First-principles data

cubic Ru (#225), (001)-oriented surface, thickness t = 3.7 Å | DFT-LDA | average nearest-neighbor distance 2.471 Å | distance between the top and bottom atomic planes of the slab 1.616 Å | minimum distance between any two atoms 2.471 Å
trigonal ordered In₀.₅Ga₀.₅P (#156), (112̄0)-oriented surface, thickness t = 8.0 Å | DFT (PBEsol) | average nearest-neighbor distance 2.377 Å | distance between the top and bottom atomic planes of the slab 6.671 Å | minimum distance between any two atoms 2.303 Å
zinc blende CuCl (#216), (110)-oriented surface, thickness t = 5.8 Å | DFT (PBE) (remark: doubtful: the cells may differ in a second way, such as a distortion that only some of them made, so their differences needn't come from the stated change) | average nearest-neighbor distance 2.259 Å | distance between the top and bottom atomic planes of the slab 4.341 Å | minimum distance between any two atoms 2.233 Å
cubic BP, (110)-oriented surface, thickness t = 12.8 Å | DFT (PBEsol) | average nearest-neighbor distance 1.932 Å | distance between the top and bottom atomic planes of the slab 11.46 Å | minimum distance between any two atoms 1.888 Å
Zr₂CS MAX phase, (112̄0)-oriented surface, thickness t = 5.1 Å | DFT (PBE) | average nearest-neighbor distance 2.332 Å | distance between the top and bottom atomic planes of the slab 3.920 Å | minimum distance between any two atoms 2.200 Å
monoclinic scandium aluminum indium nitride Sc₄AlInN₆ (#12), (010)-oriented surface, thickness t = 14.0 Å | r2SCAN meta-GGA | average nearest-neighbor distance 2.114 Å | distance between the top and bottom atomic planes of the slab 12.41 Å | minimum distance between any two atoms 1.951 Å
tetragonal LuNi₂B₂C (#139), (100)-oriented surface, thickness t = 3.5 Å | DFT (PBE) | average nearest-neighbor distance 1.807 Å | distance between the top and bottom atomic planes of the slab 2.037 Å | minimum distance between any two atoms 1.477 Å
hexagonal CrSi₂, (0001)-oriented surface, thickness t = 8.5 Å | DFT (PBE) (remark: doubtful) | average nearest-neighbor distance 2.399 Å | distance between the top and bottom atomic planes of the slab 6.481 Å | minimum distance between any two atoms 2.341 Å
tantalum niobium silicide TaNbSi, (11-20) film, ca. 8 Å thick, outermost silicon exchanged for carbon | DFT (PBE) | average nearest-neighbor distance 2.260 Å | z_max − z_min of the atomic positions 6.522 Å | substituent–host nearest-neighbor distance in the film 2.117 Å
rhombohedral platinum telluride PtTe (#166), sheet, 3L | PBE+D3(BJ) | average nearest-neighbor distance 2.605 Å | z_max − z_min of the atomic positions 17.12 Å | average interlayer spacing 6.570 Å
PdNiGe2 (Pmc21), (010) surface, 17.8 Å film | DFT-LDA | average nearest-neighbor distance 2.369 Å | distance between the top and bottom atomic planes of the slab 16.51 Å | minimum distance between any two atoms 2.321 Å
rhombohedral YZnPO (#166), (112̄0)-oriented surface, thickness t = 9.6 Å | DFT (PBEsol) | average nearest-neighbor distance 2.265 Å | distance between the top and bottom atomic planes of the slab 8.206 Å | minimum distance between any two atoms 2.144 Å